Computed values

| Compound | Space group | Case | experimental value | Functional | Enthalpy of formation [eV per atom] |
|---|---|---|---|---|---|
| NiAs-type iron monoantimonide | P6$_3$/mmc | - | formation enthalpy -10 kJ/mol (298 K) | r2SCAN | 0.1 |
| Zr$_3$La$_2$Ca$_3$S$_{12}$ | P$\bar{6}$2m | NSP calculation | - | r2SCAN | -2.2 |
| Ag2AlBSe4 | I-4 | - | - | r2SCAN | -0.4 |
| BeZn$_{26}$O$_{27}$ | F$\bar{4}$3m | - | - | HSE06 | -1.6 |
| ordered Mg$_{0.2}$Hg$_{0.4}$Cd$_{0.4}$Te | I$\bar{4}$m2 | - | - | HSEsol | -0.5 |
| cubic boron arsenide | - | NSP calculation | - | HSEsol | -0.1 |
| Sr2LaFe3O9 | P-3m1 | - | - | r2SCAN | -2.5 |
| Mg16Ga8SbP7N32 | Cm | - | - | r2SCANh | -0.9 |
| WSn$_7$Ag$_{16}$Se$_{16}$S$_8$ | Pm | - | - | r2SCAN+rVV10 | -0.2 |
| Bi$_4$As$_2$Se$_3$ | P$\bar{3}$m1 | - | - | r2SCAN+rVV10 | -0.2 |
| Ti3Ge | I-4 | - | - | LDA | -0.5 |
| AgZr2(PO4)3 | R-3c | - | - | r2SCAN+rVV10 | -2.8 |
| Nb$_8$ScPr$_7$O$_{32}$ | C2 | - | - | HSE06 | -3.2 |
| half-Heusler RuZrTe | - | - | - | r2SCAN | -0.8 |
| SrV2O5 | Pmmn | - | - | r2SCAN+U | -2.8 |
| ikunolite (Bi$_4$S$_3$) | - | - | - | rev-vdW-DF2 | -0.3 |
| Mg$_{32}$GeC$_{15}$ | Im$\bar{3}$m | - | - | r2SCANh | 0.2 |
| UPbBa$_2$O$_6$ | Fm$\bar{3}$m | - | - | r2SCAN+rVV10 | -2.9 |
| CuAg$_7$B$_{24}$O$_{40}$ | P1 | - | - | r2SCANh | -2.2 |
| Al$_2$SrSi$_2$ | P$\bar{3}$m1 | - | - | r2SCAN | -0.4 |
| HgCsBr$_2$Cl | P4/mmm | - | - | r2SCAN | -1.2 |
| α-silver aluminum oxide | - | - | - | r2SCAN+rVV10 | -2.2 |
| AlAu$_4$Cu$_5$ | P$\bar{1}$ | - | - | r2SCAN+rVV10 | -0.1 |
| Nd$_5$AsSe$_5$ | C2/m | - | - | r2SCAN | -2.1 |